DFT results

## LiTaO3 in R3c, (01-12) cleavage through a layer of interstitial H, LiNbO3-type structure, 7.12 H per nm² or 2 per primitive cell of the plane, neutral cell, cut between atomic planes 1.03 Å apart, with Li outermost on one side and O on the other, with H in the crystal before cleaving
r2SCAN meta-GGA results
net Bader charge of hydrogen, the lower of its 2 different values: -0.43 e
q_Bader(H), higher of 2 distinct values: 0.62 e
minimum H-O distance: 0.994 Å
sheet-normal dilatation: 0.19 Å
minimum H-Ta distance: 1.719 Å